| Formula | Case | Functional | Remark | Result |
|---|---|---|---|---|
| NH2/NH-terminated β-Si3N4(0001) (6.0 and 6.0 nm⁻², respectively) | etch step (*N)2(*NH)Si(NH2) + HF(g) + MeOH(g) → (*N)2(*NH)SiF + CH3OH(g) + NH3(g) (HF replacing NH2, with MeOH as the proton's relay), 1.50 nm² cell | ωB97M-V//r²SCAN+rVV10 with a CCSD(T) cluster correction | r2SCAN+rVV10 missed its lab check on barriers | transition-state energy (relative to the separated reactants) -0.19 eV; reverse barrier (from the adsorbed products) 1.58 eV |
| hydroxylated monoclinic-phase HfO2 (-111), OH site density 2.3 per nm² terminal plus 2.3 per nm² bridging | reaction Cr(CO)6 → Cr(CO)5* + CO (neutral ligand's displacement), 1.31 nm² cell | r²SCAN+rVV10 | not checked against measurements; the barrier may be largely the molecule's release from another site | transition-state energy (relative to the separated reactants) 0.67 eV; reverse barrier (from the adsorbed products) 1.19 eV |
| Si28B6P4O75 glass (a borophosphosilicate with Si, B and P in the atomic proportions 14:3:2) | reaction B-O + H2S → B-SH + H-O of one molecule with one B-O bond, at one 1.38 Å bond picked as typical, with the attacked B bonded to 3 O, and the leaving O to 1 B and 1 P at an angle of 142° to the bond | r²SCAN on r²SCAN+rVV10 geometries | barely checked against measurements; the glass is a bond-switching model; probably about 0.2 eV too low, to judge by coupled cluster on molecules | transition-state energy (relative to the free gas and the empty glass) 2.13 eV; activation barrier (from the molecule's lowest state beside the bond) 1.94 eV |
| amorphous GeSe | reaction Ge-Ge + CH3OH → Ge-OCH3 + H-Ge of one molecule with one Ge-Ge bond, at one 2.72 Å bond picked as typical, with the attacked Ge bonded to 2 Se and 1 Ge, and the leaving Ge to 2 Se and 2 Ge at angles of 114°, 115° and 127° to the bond | r²SCAN on r²SCAN+rVV10 geometries | barely checked against measurements; a learned potential made the glass; probably about 0.2 eV too low, to judge by coupled cluster on molecules; includes a lasting rearrangement of the glass | transition-state energy (relative to the free gas and the empty glass) 2.27 eV |
| a-SiC:H (42 at.% H, Si40C44H60) | reaction Si-C + HCl → Si-Cl + H-C of one molecule with one Si-C bond, mean over 3 typical bonds | rev-vdW-DF2 on r²SCAN+rVV10 geometries | barely checked against measurements; the glass is a bond-switching model; probably about 0.2 eV too low, to judge by coupled cluster on molecules; many such bonds gave no path; at some sites a higher saddle may lie on the way | transition-state energy (relative to the free gas and the empty glass) 2.51 eV; activation barrier (from the molecule's lowest state beside the bond) 1.57 eV |
| Ta2O5 with an amorphous structure | reaction Ta-O + H2S → Ta-SH + H-O of one molecule with one Ta-O bond, mean over 2 typical bonds | rev-vdW-DF2 on r²SCAN+rVV10 geometries | barely checked against measurements; a learned potential made the glass; probably about 0.2 eV too low, to judge by coupled cluster on molecules; the search is unsure in glasses with a metal; many such bonds gave no path; the molecule may have easier ways to react; at some sites the attacked bond doesn't fully break | transition-state energy (relative to the free gas and the empty glass) 2.41 eV |
| amorphous Si2N2O with 1.7 NH2, 3.4 OH and 3.4 NH per nm² | etch step (*N)(*O)2Si(NH2) + HF(g) + NH3(g) → (*N)(*O)2SiF + NH3(g) + NH3(g) (HF replacing NH2, with NH3 as the proton's relay), at the Si that starts bonded to O at 1.63, O at 1.64, N at 1.71 and N at 1.72 Å, whose 1.71 Å bond breaks, 1.18 nm² cell | HSE06-D3(BJ)//r²SCAN+rVV10 | r2SCAN+rVV10 missed its lab check on barriers; a higher saddle may lie on the way; its edge-sharing tetrahedra may be unusually reactive; one patch of a glass that a learned potential made; one site of one small amorphous model; the saddle covers only a later part of the step; the saddle may be that of another motion; the surface is metastable, as it has a lower form | transition-state energy (relative to the separated reactants) -1.13 eV; overall barrier (largest rise from any state to a later one, desorption included) 1.32 eV |
| clean (001) surface of silicon with 2×1 periodicity | reaction B2H6(g) → BH3* + BH3* (dissociative adsorption; the two halves go to opposite ends of two neighbouring dimers) at whichever two nearby dimer atoms give the lowest path (bare Si and bare Si), 2.36 nm² cell | RPBE//r²SCAN+rVV10 | r2SCAN+rVV10 missed its lab check on barriers | transition-state energy (relative to the separated reactants) 0.32 eV |